DFT results

Crystal, System, Functional, Remark, "Coverage-induced shift of the transition-state energy from its clean-surface value, both relative to the gas phase [eV]"
reaction Ir(C2H4)2(Cp)* → Ir(C2H4)2* + (Cp)* on Ir(111) precovered with 5.6 NH per nm², 1.61 nm² cell, optB88-vdW//rev-vdW-DF2, "the same calculation in rev-vdW-DF2 missed its lab check on clean surfaces' barriers; counts from the reactant's rearranged layer; the search may have missed a lower arrangement of the layer; a lower path, on which other bonds change too, may exist; the clean surface's value is doubtful; the saddle is mainly another motion than the bond's breaking; it binds differently on the clean surface", 1.14